First-principles data

According to r2SCAN+rVV10, polar corundum GaFeO3 (remark: not the ground state; doubtful: it includes the strain energy of another functional's geometry) has a formation energy referenced to the R-3c phases of Fe2O3 and Ga2O3 of -133.6 meV atom⁻¹. At the SCAN level, rhombohedral GaFe3O6 in R3 (remark: doubtful: it includes the strain energy of another functional's geometry) shows a formation energy referenced to the R-3c phases of Fe2O3 and Ga2O3 of -78.00 meV atom⁻¹.